Formula	Space group	Case	Functional	Result
La2OSe2	Pnma	(101) slab, top layer Se (out of LaSe), then La (out of LaSe) and Se	r2SCAN+rVV10	vertical relaxation of surface selenium (negative towards the centre of the slab) -0.19 Å
SiS2-type beryllium dibromide	-	(010) slab, top layer Br, then Be	r2SCAN+rVV10	E_surf 0.10 J/m2